Relaxed structures from a DFT study of interstitial Li at the perfect basal screw dislocation in GaN (P63mc)

They can include metastable forms and reference structures, such as a clean host or a free molecule. Learned potentials proposed many of the starting structures, and made any amorphous part.

The defect in the dipole's cell (Ga288LiN288, charge -1), relaxed in r2SCAN:
577
Lattice="16.6421 -15.5336 1.5917 16.5744 15.5336 -1.592 0 0 12.7345" pbc="T T T"
N 23.269 7.45 -0.742
Ga 10.376 8.049 -0.579
Ga 21.434 8.096 -0.564
N 12.219 7.43 -0.453
N 21.436 10.049 -0.517
Ga 12.221 5.486 -0.418
Ga 17.738 5.51 -0.379
N 17.737 7.46 -0.438
Ga 15.897 8.09 -0.403
N 15.902 10.039 -0.377
Ga 12.225 10.652 -0.426
Ga 17.739 10.682 -0.394
N 15.902 4.865 -0.345
N 17.742 12.632 -0.304
Ga 15.903 13.266 -0.251
N 12.2 2.258 -0.212
N 17.727 2.278 -0.235
Ga 15.895 2.915 -0.202
Ga 17.768 0.33 0.019
Ga 26.171 0.262 -0.008
N 15.934 -0.315 0.08
Ga 12.235 0.314 0.146
N 3.863 2.276 0.224
Ga 29.756 2.915 0.237
Ga 15.93 -2.266 0.263
N 12.241 -2.919 0.36
Ga 21.5 -2.267 0.369
N 10.426 -0.325 0.354
N 26.053 2.224 0.399
Ga 10.411 -2.268 0.507
N 10.403 -5.497 0.629
Ga 7.607 2.901 0.575
N 7.61 4.848 0.637
Ga 26.035 5.457 0.595
Ga 23.309 -4.883 0.767
Ga 24.203 2.753 0.819
Ga 24.203 8.088 0.828
Ga 6.7 -4.846 0.908
N 23.287 -2.958 0.866
N 6.688 -2.89 0.948
N 24.202 4.765 0.852
N 27.04 -5.55 1.03
Ga 9.444 5.475 0.985
N 9.437 7.42 0.998
N 20.501 7.453 1.035
Li 23.336 -0.141 1.127
Ga 20.511 5.497 1.094
Ga 13.135 8.077 1.149
Ga 18.664 8.092 1.146
Ga 20.504 10.681 1.095
Ga 4.853 -2.27 1.171
Ga 27.063 -2.302 1.226
N 9.392 2.244 1.236
N 20.507 2.274 1.198
N 13.143 4.852 1.194
N 18.668 4.869 1.209
Ga 14.978 5.5 1.236
N 14.977 7.448 1.188
N 13.145 10.021 1.171
N 18.665 10.044 1.185
Ga 14.977 10.674 1.222
N 28.9 -2.941 1.294
Ga 6.642 0.352 1.321
Ga 18.671 2.915 1.324
N 14.989 12.621 1.328
Ga 18.659 13.269 1.296
N 4.838 -0.319 1.402
N 14.961 2.269 1.4
Ga 13.13 2.907 1.369
N 27.174 -0.372 1.498
N 32.559 -0.318 1.522
Ga 1.163 0.332 1.515
Ga 20.601 0.337 1.512
Ga 28.93 0.317 1.547
N 18.74 -0.304 1.614
Ga 14.99 0.321 1.646
N 13.168 -0.325 1.748
N 15.021 -13.257 1.758
Ga 18.681 -12.61 1.771
N 28.839 2.27 1.824
N 18.697 -10.661 1.924
Ga 15.016 -10.029 1.929
N 15.002 -2.911 1.868
Ga 13.168 -2.274 1.923
Ga 18.711 -2.258 1.861
Ga 9.443 0.316 1.939
Ga 4.795 2.93 1.857
N 13.182 -10.668 1.991
Ga 20.534 -10.022 2.016
N 15.01 -8.078 1.989
Ga 13.168 -7.45 2.049
Ga 18.697 -7.436 2.012
N 18.7 -5.488 1.987
Ga 15.008 -4.859 1.973
N 20.537 -2.891 1.981
N 6.589 2.241 2.039
Ga 26.988 2.888 1.983
N 20.532 -8.079 2.114
N 13.171 -5.5 2.053
Ga 20.543 -4.844 2.073
N 9.461 -2.903 2.141
N 9.459 -8.107 2.207
Ga 9.472 -4.854 2.231
N 26.991 4.847 2.155
Ga 6.663 5.49 2.223
Ga 24.242 -7.467 2.358
N 24.258 -5.525 2.373
N 23.272 7.434 2.428
N 7.635 -5.49 2.475
Ga 7.639 -2.255 2.529
Ga 24.325 -2.331 2.482
N 24.528 -0.479 2.545
N 23.223 2.182 2.542
Ga 23.279 5.467 2.452
Ga 26.108 -4.913 2.612
N 10.385 4.843 2.615
Ga 10.369 8.063 2.61
Ga 21.436 8.086 2.611
N 21.432 4.862 2.682
N 12.212 7.436 2.733
N 17.735 7.458 2.741
N 21.438 10.042 2.664
N 26.142 -2.995 2.763
N 3.922 -2.9 2.764
N 7.69 -0.314 2.752
Ga 10.375 2.901 2.828
Ga 21.431 2.9 2.773
N 15.898 4.865 2.836
Ga 12.218 5.49 2.767
Ga 17.735 5.507 2.795
Ga 15.895 8.091 2.78
N 15.9 10.04 2.81
Ga 12.212 10.661 2.759
Ga 17.737 10.681 2.788
Ga 29.793 -2.275 2.915
N 17.717 2.276 2.929
N 17.735 12.632 2.88
Ga 15.896 13.268 2.936
Ga 3.905 0.343 3.047
N 12.202 2.258 2.972
Ga 15.887 2.915 2.972
N 2.084 -0.315 3.082
N 29.831 -0.328 3.128
Ga 26.149 0.259 3.082
Ga 31.638 0.326 3.139
N 15.914 -0.319 3.241
N 21.486 -0.326 3.231
Ga 17.742 0.328 3.161
N 17.768 -13.255 3.346
Ga 12.237 0.314 3.328
Ga 15.935 -12.614 3.363
Ga 15.931 -2.268 3.438
N 3.864 2.277 3.41
Ga 29.753 2.915 3.421
N 15.941 -10.664 3.51
Ga 17.776 -10.022 3.521
N 12.242 -2.919 3.542
N 17.765 -2.906 3.456
N 10.428 -0.324 3.536
N 21.463 -10.655 3.611
Ga 12.247 -10.038 3.6
N 12.239 -8.084 3.647
N 17.773 -8.074 3.597
Ga 15.933 -7.441 3.58
N 15.934 -5.493 3.567
Ga 12.243 -4.867 3.648
Ga 17.774 -4.853 3.564
Ga 21.484 -2.282 3.587
Ga 23.291 0.339 3.588
N 26.039 2.242 3.574
Ga 21.465 -7.443 3.72
N 21.469 -5.5 3.689
Ga 10.412 -2.268 3.69
Ga 10.396 -7.454 3.78
N 10.403 -5.499 3.806
Ga 7.609 2.904 3.76
N 7.611 4.851 3.821
Ga 26.058 5.499 3.774
N 23.302 -8.094 3.928
Ga 23.309 -4.868 3.94
N 23.285 -2.937 4.008
Ga 24.225 2.93 4.001
N 24.222 4.875 4.038
Ga 24.202 8.087 4.003
Ga 6.7 -4.846 4.089
N 6.689 -2.89 4.131
N 27.023 -5.53 4.226
Ga 9.441 5.486 4.169
N 9.427 7.435 4.183
N 20.496 7.467 4.213
Ga 20.491 5.517 4.267
Ga 13.131 8.086 4.333
Ga 18.658 8.097 4.326
Ga 20.503 10.682 4.274
Ga 4.855 -2.268 4.354
Ga 27.032 -2.282 4.397
N 9.393 2.244 4.421
N 20.437 2.275 4.39
N 13.141 4.855 4.378
N 18.651 4.878 4.391
Ga 14.976 5.503 4.419
N 14.972 7.453 4.371
N 13.135 10.034 4.356
N 18.664 10.048 4.367
Ga 14.97 10.679 4.405
N 28.869 -2.929 4.478
Ga 6.645 0.353 4.504
Ga 18.624 2.927 4.503
N 14.968 12.629 4.512
Ga 18.66 13.271 4.477
N 4.842 -0.318 4.586
N 14.964 2.269 4.582
Ga 13.132 2.909 4.553
N 27.09 -0.343 4.663
N 32.547 -0.317 4.717
Ga 1.154 0.333 4.703
Ga 20.406 0.328 4.699
Ga 28.875 0.32 4.727
N 18.6 -0.325 4.779
Ga 14.993 0.32 4.825
N 15.018 -13.257 4.943
N 13.17 -0.324 4.93
Ga 18.684 -12.607 4.959
N 15.006 -2.909 5.049
Ga 18.686 -2.269 5.042
N 28.824 2.274 5.004
Ga 4.797 2.931 5.04
N 18.7 -10.657 5.11
Ga 15.015 -10.028 5.113
Ga 13.17 -2.272 5.104
Ga 9.445 0.317 5.123
Ga 26.981 2.908 5.149
N 13.181 -10.667 5.173
Ga 20.536 -10.012 5.202
N 15.009 -8.078 5.172
Ga 13.167 -7.448 5.231
Ga 18.695 -7.437 5.197
N 13.171 -5.497 5.235
N 18.693 -5.492 5.172
Ga 15.009 -4.858 5.155
N 20.514 -2.921 5.167
N 6.591 2.242 5.223
N 20.536 -8.065 5.304
Ga 20.537 -4.856 5.258
N 9.462 -2.903 5.323
N 26.992 4.863 5.336
N 9.468 -8.079 5.388
Ga 9.472 -4.855 5.41
N 24.311 -0.32 5.383
Ga 6.662 5.497 5.404
Ga 24.235 -7.436 5.548
N 24.239 -5.483 5.566
Ga 24.244 -2.231 5.604
N 23.164 2.346 5.631
Ga 23.261 5.515 5.638
N 23.263 7.469 5.61
N 7.635 -5.489 5.654
Ga 7.641 -2.255 5.712
Ga 26.08 -4.859 5.794
N 10.384 4.846 5.795
Ga 10.362 8.086 5.788
Ga 21.426 8.102 5.793
N 21.434 10.054 5.847
N 3.922 -2.899 5.944
N 26.067 -2.916 5.937
N 7.692 -0.313 5.935
Ga 21.362 2.968 5.931
N 21.407 4.914 5.862
Ga 12.215 5.498 5.949
N 12.204 7.446 5.915
N 17.733 7.465 5.925
Ga 12.198 10.68 5.942
Ga 10.375 2.904 6.01
N 15.894 4.868 6.02
Ga 17.729 5.515 5.981
Ga 15.893 8.096 5.962
N 15.899 10.045 5.989
Ga 17.735 10.686 5.969
Ga 29.766 -2.267 6.098
N 17.709 2.279 6.128
N 17.734 12.636 6.059
Ga 15.894 13.271 6.113
Ga 3.905 0.344 6.229
Ga 25.998 0.334 6.19
N 12.202 2.259 6.155
Ga 15.88 2.918 6.161
N 21.223 -0.353 6.299
N 2.086 -0.314 6.263
N 29.775 -0.32 6.313
Ga 31.601 0.325 6.325
N 15.897 -0.318 6.439
Ga 17.718 0.329 6.367
Ga 22.983 0.48 6.417
N 17.764 -13.254 6.53
Ga 15.93 -12.615 6.549
Ga 12.239 0.315 6.511
N 17.758 -2.903 6.649
Ga 15.923 -2.267 6.625
N 3.864 2.278 6.592
Ga 29.74 2.912 6.603
N 15.938 -10.665 6.694
Ga 17.773 -10.021 6.706
Ga 17.771 -4.851 6.75
N 12.245 -2.915 6.725
N 10.43 -0.324 6.72
N 25.983 2.278 6.73
N 21.465 -10.654 6.793
Ga 12.251 -10.033 6.784
N 12.241 -8.079 6.83
N 17.77 -8.073 6.782
Ga 15.93 -7.44 6.764
N 15.931 -5.491 6.752
Ga 12.245 -4.862 6.831
Ga 21.44 -2.245 6.763
Ga 21.473 -7.418 6.909
N 21.484 -5.462 6.883
Ga 10.413 -2.267 6.873
Ga 7.609 2.905 6.941
Ga 10.401 -7.439 6.965
N 10.405 -5.487 6.99
N 7.611 4.852 7.001
Ga 26.052 5.518 6.951
N 23.3 -8.087 7.108
Ga 23.317 -4.775 7.138
N 23.303 -2.784 7.23
Ga 24.174 2.974 7.154
N 24.214 4.92 7.206
Ga 24.2 8.098 7.19
Ga 6.7 -4.844 7.271
N 6.69 -2.889 7.313
Ga 9.44 5.489 7.348
N 27.007 -5.499 7.398
N 9.426 7.438 7.359
N 20.492 7.488 7.401
Ga 4.855 -2.269 7.536
Ga 20.482 5.543 7.46
Ga 13.132 8.089 7.511
Ga 18.654 8.107 7.511
N 13.138 10.037 7.526
N 18.661 10.055 7.549
Ga 20.502 10.685 7.459
Ga 26.976 -2.251 7.579
N 9.393 2.244 7.603
N 20.452 2.3 7.589
N 13.141 4.857 7.558
N 18.648 4.886 7.575
Ga 14.975 5.505 7.604
N 14.973 7.455 7.553
Ga 14.972 10.681 7.585
N 28.827 -2.903 7.661
Ga 6.646 0.353 7.687
Ga 13.129 2.911 7.737
Ga 18.627 2.934 7.696
N 14.972 12.63 7.687
Ga 18.659 13.271 7.657
N 4.842 -0.318 7.768
N 26.916 -0.301 7.83
N 14.961 2.272 7.773
N 32.544 -0.315 7.884
Ga 1.151 0.333 7.879
Ga 20.413 0.345 7.904
Ga 28.785 0.319 7.902
N 18.609 -0.314 7.993
Ga 14.987 0.323 8.021
N 15.005 -13.258 8.126
Ga 18.683 -12.607 8.142
N 13.166 -0.323 8.119
N 15.003 -2.908 8.237
Ga 18.677 -2.261 8.235
N 28.794 2.271 8.18
Ga 4.796 2.931 8.222
N 18.699 -10.657 8.293
Ga 15.012 -10.029 8.297
Ga 15.008 -4.857 8.34
Ga 13.168 -2.271 8.29
Ga 9.447 0.316 8.307
Ga 26.956 2.911 8.322
N 13.178 -10.67 8.358
Ga 20.535 -10.012 8.381
N 15.008 -8.078 8.356
Ga 13.167 -7.445 8.415
Ga 18.695 -7.433 8.38
N 13.17 -5.495 8.42
N 18.695 -5.485 8.356
N 20.513 -2.889 8.368
N 6.591 2.242 8.405
N 20.534 -8.066 8.477
Ga 20.535 -4.838 8.451
N 9.463 -2.899 8.507
N 26.983 4.868 8.511
N 9.469 -8.063 8.569
Ga 9.472 -4.849 8.596
Ga 6.663 5.494 8.584
Ga 24.233 -7.432 8.721
N 24.238 -5.476 8.736
Ga 23.086 0.571 8.678
N 7.634 -5.48 8.839
N 23.224 2.513 8.848
Ga 23.27 5.516 8.831
N 23.266 7.474 8.799
Ga 7.64 -2.255 8.896
Ga 26.076 -4.849 8.985
Ga 24.254 -2.187 8.99
N 10.385 4.845 8.975
N 21.408 4.938 9.046
Ga 10.369 8.07 8.964
Ga 21.429 8.103 8.983
N 21.433 10.056 9.033
N 3.921 -2.896 9.127
N 26.074 -2.904 9.15
N 7.692 -0.313 9.12
Ga 21.382 2.997 9.129
Ga 12.218 5.494 9.132
N 12.211 7.441 9.096
N 17.735 7.467 9.111
Ga 15.894 8.095 9.146
Ga 12.215 10.668 9.123
Ga 10.375 2.902 9.192
N 15.897 4.87 9.205
Ga 17.733 5.517 9.17
N 15.9 10.044 9.169
Ga 17.736 10.686 9.154
N 17.737 12.636 9.242
Ga 29.772 -2.263 9.27
N 12.202 2.26 9.341
N 17.712 2.285 9.319
Ga 15.883 2.92 9.348
Ga 15.897 13.27 9.292
N 2.084 -0.313 9.44
Ga 3.905 0.343 9.41
N 21.418 -0.276 9.534
N 29.776 -0.314 9.453
Ga 31.603 0.327 9.485
N 15.905 -0.316 9.631
Ga 17.726 0.337 9.571
Ga 26.094 0.343 9.574
N 17.76 -13.254 9.711
Ga 15.926 -12.615 9.728
N 24.333 -0.342 9.696
Ga 12.239 0.315 9.7
N 17.754 -2.902 9.838
Ga 15.922 -2.266 9.813
N 3.863 2.277 9.773
Ga 29.732 2.913 9.778
N 15.937 -10.665 9.877
Ga 17.772 -10.021 9.889
Ga 15.929 -7.441 9.947
N 15.929 -5.492 9.936
Ga 17.769 -4.851 9.936
N 12.245 -2.914 9.911
N 10.43 -0.324 9.906
N 26.045 2.296 9.943
N 21.463 -10.654 9.974
Ga 12.244 -10.032 9.965
N 12.24 -8.078 10.014
N 17.77 -8.073 9.964
Ga 12.245 -4.861 10.017
Ga 21.47 -2.233 9.955
Ga 10.402 -7.435 10.149
Ga 21.462 -7.44 10.089
N 21.464 -5.496 10.062
Ga 10.412 -2.268 10.059
Ga 7.608 2.902 10.123
Ga 26.069 5.517 10.143
N 10.405 -5.484 10.176
N 7.61 4.849 10.184
N 23.3 -8.09 10.284
Ga 23.299 -4.856 10.325
Ga 24.248 2.999 10.347
N 24.233 4.934 10.409
Ga 24.203 8.088 10.38
Ga 6.7 -4.845 10.458
N 6.689 -2.889 10.498
N 23.261 -2.926 10.452
Ga 9.443 5.479 10.532
N 9.437 7.425 10.542
N 27.026 -5.521 10.564
N 20.498 7.478 10.593
Ga 20.503 10.683 10.646
Ga 4.854 -2.269 10.721
N 13.145 4.853 10.742
Ga 20.496 5.531 10.656
N 14.978 7.451 10.738
Ga 13.136 8.079 10.696
Ga 18.658 8.101 10.699
N 13.147 10.025 10.712
N 18.662 10.051 10.734
N 28.878 -2.923 10.842
Ga 27.043 -2.265 10.786
N 9.391 2.244 10.785
N 20.461 2.295 10.759
N 18.658 4.886 10.762
Ga 14.979 5.502 10.789
Ga 14.979 10.675 10.77
Ga 18.659 13.27 10.843
Ga 6.643 0.352 10.871
Ga 13.133 2.908 10.922
Ga 18.642 2.934 10.882
N 14.994 12.622 10.874
N 4.84 -0.318 10.951
N 14.966 2.271 10.959
N 27.122 -0.332 11.054
N 32.545 -0.313 11.054
Ga 1.154 0.332 11.057
Ga 20.48 0.348 11.098
Ga 28.901 0.323 11.101
N 18.664 -0.313 11.171
Ga 14.996 0.323 11.212
N 15 -13.257 11.304
Ga 18.681 -12.609 11.322
N 13.173 -0.323 11.306
N 15.004 -2.908 11.425
Ga 18.687 -2.262 11.417
Ga 23.352 0.333 11.445
N 28.834 2.274 11.377
Ga 4.795 2.927 11.406
N 13.172 -10.669 11.537
N 18.697 -10.66 11.475
Ga 15.009 -10.03 11.479
N 15.007 -8.079 11.54
N 18.692 -5.488 11.54
Ga 15.008 -4.858 11.526
N 20.511 -2.901 11.537
Ga 13.169 -2.272 11.477
Ga 9.443 0.315 11.49
Ga 26.99 2.896 11.538
Ga 20.533 -10.02 11.565
Ga 13.165 -7.448 11.6
Ga 18.693 -7.436 11.564
N 13.17 -5.497 11.605
Ga 20.534 -4.849 11.627
N 6.59 2.241 11.589
N 20.53 -8.077 11.664
N 9.461 -2.904 11.692
N 26.99 4.852 11.707
N 9.475 -8.066 11.755
Ga 9.472 -4.855 11.783
Ga 6.662 5.485 11.77
Ga 24.24 -7.46 11.907
N 24.256 -5.516 11.921
N 23.261 2.247 11.901
N 7.633 -5.487 12.027
Ga 23.285 5.49 12.03
Ga 7.639 -2.256 12.08
Ga 24.333 -2.343 12.097
Ga 26.112 -4.913 12.166
N 10.386 4.841 12.161
N 21.441 4.868 12.225
N 26.157 -2.998 12.324
N 3.921 -2.897 12.313
N 7.689 -0.314 12.304
Ga 21.443 2.91 12.285
Ga 10.374 2.9 12.376
Ga 29.798 -2.274 12.46
N 24.527 -0.536 12.5
N 2.082 -0.313 12.624
Ga 3.903 0.342 12.594
N 21.552 -0.316 12.657
N 29.84 -0.327 12.659
Ga 31.644 0.327 12.68
N 17.761 -13.256 12.892
Ga 15.927 -12.615 12.907
N 17.764 -2.898 13.023
N 15.936 -10.665 13.058
Ga 17.772 -10.023 13.071
N 17.771 -8.075 13.149
Ga 15.931 -7.441 13.131
N 15.933 -5.492 13.12
Ga 17.772 -4.848 13.12
N 21.462 -10.659 13.159
Ga 12.248 -10.038 13.155
N 12.239 -8.084 13.2
N 21.465 -5.503 13.24
Ga 12.243 -4.866 13.201
Ga 10.398 -7.451 13.342
Ga 21.463 -7.447 13.271
N 23.3 -8.102 13.472
